First-principles data

[r²SCAN] amorphous InGaZnO4 quenched at 270 K/ps, Ga atom (bonded to 4 O; 3.59 Å from the defect) at an O vacancy holding one H (charge +1; as H on metal; the missing O was bonded to 2 In and 1 Ga; nearest metals Ga at 1.5 Å, In at 2.2 Å, In at 2.7 Å, Ga at 3.5 Å and Ga at 3.6 Å) (remark: such values missed their lab check; a learned potential made the glass): gallium-71 quadrupolar coupling C_Q = -11.1 MHz, electric field gradient asymmetry parameter = 0.53